First-principles data

Ga on Hf's site near the interface of amorphous HfO2 on amorphous In3GaZn2O8 (2.0 Å into the amorphous HfO2 from interface 2, at a site bonded to 7 O) was studied in DFT-r2SCAN (remark: one site in one model; involves a charge at which the stack's own anions bond to each other; the same calculation in HSE06 missed its lab check), where its ε(+1/-1) − E_VBM, a-In3GaZn2O8 equals 0.35 eV.

Within TASK, V_O with added N near the a-Al2O3/a-In3GaZn2O8 interface (6.7 Å into the a-In3GaZn2O8 from interface 2) (remark: one site in one model; the glass itself may hold the carrier; includes a wider rearrangement of the stack; an unsure charge correction; the same calculation in HSE06 missed its lab check) is found to have an ε(+4/+2) − E_VBM, a-In3GaZn2O8 of 0.74 eV.